Simulation summary

compound  space group  method  remark  heat of formation [eV atom⁻¹]
Ag<sub>3</sub>Cu  Pm-3m, No. 221  PET-OMAD-S (machine-learned potential)  -  0.07
AgTeF6  Fm-3m  LDA  -  -1.79
ZrNiCuAl  F-43m  RPA@r2SCAN  -  -0.49
LuC3O6H3  R3m  LDA  -  -1.64
As<sub>2</sub>Ba<sub>4</sub>Bi<sub>2</sub>InTl<sub>3</sub>  Cm, No. 8  PBEsol  -  -0.66
Al<sub>3</sub>NiTa<sub>2</sub>  P6<sub>3</sub>/mmc, No. 194  r²SCAN  -  -0.53
AuIrPdTi  I-4m2, No. 119  LDA  doubtful: it includes the strain energy of another functional's geometry  -0.46
Hg<sub>2</sub>MgSe<sub>5</sub>Zn<sub>2</sub>  I-4m2, No. 119  r²SCAN  -  -0.71